Computed values

## Hf2N2O in C2/c
GGA-PBEsol results
electron band mass: 0.69 m_e

## tetragonal Ruddlesden-Popper Sr3Hf2O7 in I4/mmm
SCAN results
electron band mass: 0.50 m_e

## tetragonal perovskite barium titanium oxide, lattice fixed to that of PbTiO3
rev-vdW-DF2 results
electron band mass: 0.61 m_e
expt.: unstrained BaTiO3 (P4mm): electron mass 6.5 m_e

## Sc3InAlN5 in R3m, +2% [1-100] uniaxial strain
GGA-PBE results
remark: doubtful
electron band mass: 0.47 m_e

## diarsenic pentoxide in Fdd2, ε_biax = +1.2% in the (100) plane
DFT-LDA results
electron band mass: 0.66 m_e

## TiSiO4 in F-43m
optB88-vdW results
remark: doubtful
electron band mass: 3.48 m_e

## BaSrTiSnO6 in P4mm
revTPSS results
remark: doubtful
electron band mass: 0.66 m_e

## InGaScAlO6 in R3
GGA-PBE results
electron band mass: 0.34 m_e